Simulation summary

Compound & System & Method & Remark & Result \\
\hline
amorphous form of InGaZnO$_4$ & O atom (bonded to 2 Ga and 2 Zn; 2.80 Å from the defect) at an O vacancy (charge +2; the missing O was bonded to 2 Ga and 1 Zn; nearest metals Ga at 2.3 Å, Zn at 2.4 Å, Ga at 2.4 Å, Ga at 3.1 Å and In at 3.5 Å) & r²SCAN & not checked against measurements; a learned potential made the glass; without the cell's charged background, about 0.2 eV higher per unit of positive charge; with the core hole its sign may differ & initial-state O 1s core-level binding energy shift relative to the O average in the defect-free film 1.06 eV; initial-state O 1s core-level binding energy shift relative to the same atom in the defect-free structure 0.46 eV \\
solid Zn(bipy)(acac)2 & molecular lattice, space group P212121, primitive-cell Z = 4 & rev-vdW-DF2 & - & average length of the Zn–O bonds 2.088 Å; average length of the Zn–N bonds 2.193 Å; shortest intermolecular d(O···H) 2.22 Å; shortest intermolecular d(C···H) 2.71 Å; shortest intermolecular d(O···C) 3.09 Å \\
RuAl(110) (clean surface) & surface Ru atom (bonded to 6 Al and 4 Ru, and to C and Co of the adsorbate; 0.2 Å above the adsorbate-free surface's top heavy atom; one of 2 alike) beside reacted dicobalt hexacarbonyl tert-butylacetylene (split into C10H9Co2O4 (on Al and Ru), 2 × CO (on Ru) and H (on Ru)), surface coverage 1.00 nm⁻² & PBEsol ΔSCF on r²SCAN+rVV10 geometries & its lab check passed, but had no case like this; other products may be lower & E$_B$(Ru 3d5/2) − E$_B$(substrate Ru 3d5/2) 0.67 eV \\
perovskite-type SrTiO$_3$ & (110) film clamped to the lattice of SrIrO3, space group Cc, pseudocubic axes a ≤ b & r²SCAN+rVV10 & this method missed its lab check; the cell is polar, so this may be a frozen ferroelectric's response; its symmetry isn't settled; r2SCAN+rVV10 missed a lab check of how strain shifts anatase's soft mode; omits the quantum motion that keeps real SrTiO3 non-polar & wavenumber of the soft transverse optical phonon polarised along a 39 1/cm; soft TO mode frequency for E ∥ b 26 1/cm; ω$_{soft}$ (E ∥ c) 26 1/cm; a-axis soft-mode contribution normalized to the a-axis ionic dielectric constant 0.52; soft-mode fraction of the ionic dielectric constant along b 0.10; relative contribution of the soft mode to the lattice dielectric constant along c 0.21 \\
hafnon (HfSiO$_4$) & N at the O position, charge state +3, total spin 1, approximate point group C1 & PBEsol on HSE06 geometries & such values missed their lab check; this charge is never the stable one; a lower, rearranged state exists; not corrected for spin contamination & ZFS parameter D (spin-spin only) 36897 MHz; magnitude of the zero-field splitting parameter E (spin-spin contribution only) 418 MHz \\
Cu at the Σ5 (210)[001] symmetric tilt grain boundary in fcc Al & 1.12 solute atoms per nm² & GGA-PBEsol & the same calculation in r2SCAN missed its lab check & E$_{seg}$ at the most stable site (reference: most stable site in bulk Al, negative = bound) -0.61 eV \\
anatase TiO$_2$ & Fe at the Ti position, lowest-energy configuration for each charge state & HSE & not checked against measurements & (-/2-) level relative to the valence band maximum 3.69 eV; pressure dependence of the (-1/-2) level above E$_V$, d(E$_T$ − E$_V$)/dP 23 meV/GPa; pressure coefficient of the depth of the (-1/-2) charge transition level below the conduction band edge -24 meV/GPa \\
amorphous Hf$_2$Si$_2$O$_5$N$_2$ network & reaction Si-O + HF → Si-F + H-O of one molecule with one Si-O bond, at one 1.6 Å bond picked for a low transition state, with the attacked Si bonded to 3 O and 1 N, and the leaving O to 1 Si and 1 Hf at an angle of 137° to the bond & PBE0-D3(BJ) on r²SCAN+rVV10 geometries & a learned potential made the glass; the highest of 2 saddles; the attacked bond doesn't fully break & calculated Γ-point band gap of the cell at the transition state 4.97 eV \\
gas-phase EI fragmentation pathway CoOCl + e⁻ → CoO + Cl⁺ + 2e⁻ & - & B2GP-PLYP-D3(BJ)//ωB97X-D3(BJ) & not checked against measurements; spin-contaminated & E$_{th}$ (thermochemical, 0 K) 17.60 eV \\
clean W(110) & surface W atom (bonded to 10 W, and to O and C of the adsorbate; level with the adsorbate-free surface's top heavy atom) beside reacted CoCp(CO)2 (split into C6H5CoO (on W) and CO (on W)), surface coverage 0.88 nm⁻² & r²SCAN on r²SCAN+rVV10 geometries & other products may be lower & W Bader charge (ground state) 0.37 e; atoms-in-molecules (AIM) charge on W with the core vacancy present and its charge counted -0.19 e \\
c-Si & defect pair of substitutional Al and a Ni interstitial, charge 0, spin 1/2, about Cs symmetry, nucleus: Si with 1 Ni at 2.31 Å, 3 Si at 2.34 to 2.37 Å and 1 Al at 2.56 Å, 2.31 Å from the atom with the most spin, mean of 2 alike & HSE & - & Voronoi atomic spin population ρ 0.075 electrons; s-orbital spin population in the atom's PAW sphere 0.001 electrons; p-projected spin magnetization within the atom's PAW sphere 0.028 electrons \\
reaction CH$_3$CHCH* + O* → CH$_3$CHC* + OH* on the Co(0001) surface & - & rev-vdW-DF2 & not checked against measurements & surface reaction energy ΔE, each adsorbate in its own cell 0.00 eV \\
gas-phase reaction MoO2Br2 + cyclo[NHSiH2NHSiH2] → MoO2(cyclo[NSiH2NHSiH2])Br + HBr & second reactant: a molecular model of a silazane ring of two Si; surface modeled: silicon nitride & r²SCAN-D4//ωB97X-D3(BJ) & not checked against measurements; a structure keeps a stray imaginary mode & enthalpy of reaction at 298 K 19.7 kJ/mol \\
gas-phase reaction IrCp(vtms)(CO) → IrCp(CO) + SiMe3(vinyl) & vtms: vinyltrimethylsilane & PBE0-D3(BJ) & - & minimum Ir-C distance to the leaving ligand in the reactant 2.107 Å; longest Ir-C(leaving ligand) distance in the reactant geometry 2.140 Å; total WMBO to the leaving ligand 1.15; net Bader charge on the leaving group in the reactant -0.17 e; electronic dissociation energy with fragments kept at their geometries in the reactant 358 kJ/mol \\
clean Si(001)-2×1 terminated by a monolayer of Ge & reaction Sb (second layer) + Ge (top layer) → Sb (top layer) + Ge (second layer) (direct exchange between the top two layers; the two bonded atoms swap places directly, with no adatom or vacancy to help), 2.36 nm² surface cell & transition-state theory on r²SCAN+rVV10 & not checked against measurements & log10 of the rate constant in s⁻¹ at 400 °C 5.0; log10 of the rate constant in s⁻¹ at 600 °C 6.9; log10 of the rate constant in s⁻¹ at 800 °C 8.2; log10 of the rate constant in s⁻¹ at 1000 °C 9.0 \\
alpha-AlF$_3$ & O interstitial & DD-RSH-CAM & a lower state may be missing; the host's gap may be too wide; this method missed its lab check & (+/0) level relative to the valence band maximum 5.25 eV; (+/0) level's depth below the conduction band minimum 10.26 eV; (0/-) level relative to the valence band maximum 9.53 eV; (0/-) level's depth below the conduction band minimum 5.99 eV \\